{"formula": "CuV5O12 (copper vanadium oxide)", "sg": "C2", "xc": "r²SCAN", "degree of elongation of the equilibrium particle shape": 1.765, "flatness of the Wulff construction": 1.01, "percentage area of the main crystallographic form in the equilibrium habit [%]": 62, "surface energy weighted by Wulff facet area fractions [J/m²]": 0.55, "E_form (5 nm NP) [eV per atom]": -2.303, "sphericity of the equilibrium crystal shape": 0.86}
{"formula": "Bi2ZnO4 (bismuth zinc oxide)", "sg": "C2/m", "xc": "r²SCAN+rVV10", "degree of elongation of the equilibrium particle shape": 1.038, "flatness of the Wulff construction": 1.53, "percentage area of the main crystallographic form in the equilibrium habit [%]": 39, "surface energy weighted by Wulff facet area fractions [J/m²]": 0.51, "E_form (5 nm NP) [eV per atom]": -1.313, "sphericity of the equilibrium crystal shape": 0.84}
{"formula": "InAlO2", "sg": "R-3m", "xc": "r²SCAN", "degree of elongation of the equilibrium particle shape": 1, "flatness of the Wulff construction": 2.08, "percentage area of the main crystallographic form in the equilibrium habit [%]": 38, "surface energy weighted by Wulff facet area fractions [J/m²]": 0.87, "E_form (5 nm NP) [eV per atom]": -2.296, "sphericity of the equilibrium crystal shape": 0.83}
{"formula": "Ba2In2Sb3 (barium indium antimonide)", "sg": "C2/m", "xc": "r²SCAN", "degree of elongation of the equilibrium particle shape": 1.02, "flatness of the Wulff construction": 1.136, "percentage area of the main crystallographic form in the equilibrium habit [%]": 16, "surface energy weighted by Wulff facet area fractions [J/m²]": 0.38, "E_form (5 nm NP) [eV per atom]": -0.705, "sphericity of the equilibrium crystal shape": 0.93}
{"formula": "Sr6Bi3O (strontium bismuth oxide)", "sg": "Cmc2_1", "xc": "r²SCAN+rVV10", "degree of elongation of the equilibrium particle shape": 1.03, "flatness of the Wulff construction": 1.007, "percentage area of the main crystallographic form in the equilibrium habit [%]": 49, "surface energy weighted by Wulff facet area fractions [J/m²]": 0.50, "E_form (5 nm NP) [eV per atom]": -1.204, "sphericity of the equilibrium crystal shape": 0.93}
{"formula": "O2Sc2Te", "sg": "I4/mmm", "xc": "r²SCAN", "degree of elongation of the equilibrium particle shape": 1, "area fraction of {001} facets in the Wulff shape [%]": 20}
{"formula": "Tb2Mg", "sg": "I4/mmm", "xc": "r²SCAN+rVV10", "degree of elongation of the equilibrium particle shape": 1, "flatness of the Wulff construction": 1.03, "percentage area of the main crystallographic form in the equilibrium habit [%]": 38, "surface energy weighted by Wulff facet area fractions [J/m²]": 1.10, "E_form (5 nm NP) [eV per atom]": 0.189, "sphericity of the equilibrium crystal shape": 0.95}
{"formula": "intermetallic TaW7", "sg": "P4/mmm", "xc": "r²SCAN", "degree of elongation of the equilibrium particle shape": 1.01, "flatness of the Wulff construction": 1, "surface energy weighted by Wulff facet area fractions [J/m²]": 3.62, "E_form (5 nm NP) [eV per atom]": 0.400, "sphericity of the equilibrium crystal shape": 0.96}
{"formula": "ordered Hf0.5Zr0.5", "sg": "P-6m2", "xc": "r²SCAN", "degree of elongation of the equilibrium particle shape": 1.06, "flatness of the Wulff construction": 1, "percentage area of the main crystallographic form in the equilibrium habit [%]": 41, "surface energy weighted by Wulff facet area fractions [J/m²]": 1.91, "E_form (5 nm NP) [eV per atom]": 0.344, "sphericity of the equilibrium crystal shape": 0.97}
{"formula": "VP4 (vanadium tetraphosphide)", "sg": "C2/c", "xc": "r²SCAN", "degree of elongation of the equilibrium particle shape": 1.08, "flatness of the Wulff construction": 1.083, "percentage area of the main crystallographic form in the equilibrium habit [%]": 35, "surface energy weighted by Wulff facet area fractions [J/m²]": 0.97, "E_form (5 nm NP) [eV per atom]": -0.312, "sphericity of the equilibrium crystal shape": 0.91}
{"formula": "intermetallic BaPd2Al3", "sg": "Cmcm", "xc": "r²SCAN+rVV10", "degree of elongation of the equilibrium particle shape": 1.1, "flatness of the Wulff construction": 1.03, "percentage area of the main crystallographic form in the equilibrium habit [%]": 28, "surface energy weighted by Wulff facet area fractions [J/m²]": 1.286, "E_form (5 nm NP) [eV per atom]": -0.531, "sphericity of the equilibrium crystal shape": 0.95}
{"formula": "RbScS2 (rubidium scandium sulfide)", "sg": "R-3m", "xc": "r²SCAN", "degree of elongation of the equilibrium particle shape": 1.18, "flatness of the Wulff construction": 1, "percentage area of the main crystallographic form in the equilibrium habit [%]": 95, "surface energy weighted by Wulff facet area fractions [J/m²]": 0.34, "E_form (5 nm NP) [eV per atom]": -1.918, "sphericity of the equilibrium crystal shape": 0.81}
{"formula": "intermetallic Lu2OsIr3", "sg": "P6_3/mmc", "xc": "r²SCAN+rVV10", "degree of elongation of the equilibrium particle shape": 1, "flatness of the Wulff construction": 1.022, "percentage area of the main crystallographic form in the equilibrium habit [%]": 40, "surface energy weighted by Wulff facet area fractions [J/m²]": 2.63, "E_form (5 nm NP) [eV per atom]": -0.426, "sphericity of the equilibrium crystal shape": 0.98}
{"formula": "intermetallic Zr5GaSn3", "sg": "P6_3/mcm", "xc": "r²SCAN", "degree of elongation of the equilibrium particle shape": 1.08, "flatness of the Wulff construction": 1, "percentage area of the main crystallographic form in the equilibrium habit [%]": 50, "surface energy weighted by Wulff facet area fractions [J/m²]": 1.54, "E_form (5 nm NP) [eV per atom]": -0.461, "sphericity of the equilibrium crystal shape": 0.94}
{"formula": "MoGe", "sg": "P213", "xc": "r²SCAN+rVV10", "degree of elongation of the equilibrium particle shape": 1, "flatness of the Wulff construction": 1, "percentage area of the main crystallographic form in the equilibrium habit [%]": 45, "surface energy weighted by Wulff facet area fractions [J/m²]": 2.077, "E_form (5 nm NP) [eV per atom]": 0.144, "sphericity of the equilibrium crystal shape": 0.96}
{"formula": "Sr3FeTiO7 (strontium iron titanium oxide)", "sg": "I4mm", "xc": "r²SCAN", "degree of elongation of the equilibrium particle shape": 1, "flatness of the Wulff construction": 1.36, "percentage area of the main crystallographic form in the equilibrium habit [%]": 42, "surface energy weighted by Wulff facet area fractions [J/m²]": 0.87, "E_form (5 nm NP) [eV per atom]": -2.811, "sphericity of the equilibrium crystal shape": 0.84}
{"formula": "Ba4Bi2O (barium bismuth oxide)", "sg": "I4/mmm", "xc": "r²SCAN", "degree of elongation of the equilibrium particle shape": 1, "flatness of the Wulff construction": 1.44, "percentage area of the main crystallographic form in the equilibrium habit [%]": 37, "surface energy weighted by Wulff facet area fractions [J/m²]": 0.42, "E_form (5 nm NP) [eV per atom]": -1.566, "sphericity of the equilibrium crystal shape": 0.89}
{"formula": "intermetallic La4CoGa", "sg": "C2/c", "xc": "r²SCAN+rVV10", "remark": "with most of the surface rearranged", "degree of elongation of the equilibrium particle shape": 1.07, "flatness of the Wulff construction": 1.002, "percentage area of the main crystallographic form in the equilibrium habit [%]": 14, "surface energy weighted by Wulff facet area fractions [J/m²]": 0.91, "E_form (5 nm NP) [eV per atom]": -0.017, "sphericity of the equilibrium crystal shape": 0.96}
{"formula": "monoclinic Ba2BiO6Ta", "xc": "r²SCAN", "degree of elongation of the equilibrium particle shape": 1.15, "flatness of the Wulff construction": 1.187, "percentage area of the main crystallographic form in the equilibrium habit [%]": 44, "surface energy weighted by Wulff facet area fractions [J/m²]": 0.64, "E_form (5 nm NP) [eV per atom]": -2.685, "sphericity of the equilibrium crystal shape": 0.89}
{"formula": "ZrAuAl", "sg": "P63mc", "xc": "r²SCAN", "degree of elongation of the equilibrium particle shape": 1, "flatness of the Wulff construction": 1.204, "surface energy weighted by Wulff facet area fractions [J/m²]": 1.82, "E_form (5 nm NP) [eV per atom]": -0.434, "sphericity of the equilibrium crystal shape": 0.96}
{"formula": "ScHfSb (scandium hafnium antimonide)", "sg": "P4/nmm", "xc": "r²SCAN", "degree of elongation of the equilibrium particle shape": 1, "flatness of the Wulff construction": 1.503, "percentage area of the main crystallographic form in the equilibrium habit [%]": 36, "surface energy weighted by Wulff facet area fractions [J/m²]": 1.14, "E_form (5 nm NP) [eV per atom]": -0.538, "sphericity of the equilibrium crystal shape": 0.89}
{"formula": "Y3NiAl3Ge2 (yttrium nickel aluminum germanide)", "sg": "P-62m", "xc": "r²SCAN", "degree of elongation of the equilibrium particle shape": 1.27, "flatness of the Wulff construction": 1, "percentage area of the main crystallographic form in the equilibrium habit [%]": 49, "surface energy weighted by Wulff facet area fractions [J/m²]": 1.24, "E_form (5 nm NP) [eV per atom]": -0.619, "sphericity of the equilibrium crystal shape": 0.95}
{"formula": "intermetallic Ti3Fe2Be", "sg": "P4/mmm", "xc": "r²SCAN", "degree of elongation of the equilibrium particle shape": 1, "flatness of the Wulff construction": 1.036, "surface energy weighted by Wulff facet area fractions [J/m²]": 2.79, "E_form (5 nm NP) [eV per atom]": 0.066, "sphericity of the equilibrium crystal shape": 0.96}
{"formula": "W3Mn3B4 (tungsten manganese boride)", "sg": "Amm2", "xc": "r²SCAN", "degree of elongation of the equilibrium particle shape": 1.02, "flatness of the Wulff construction": 1.09, "surface energy weighted by Wulff facet area fractions [J/m²]": 3.091, "E_form (5 nm NP) [eV per atom]": -0.153}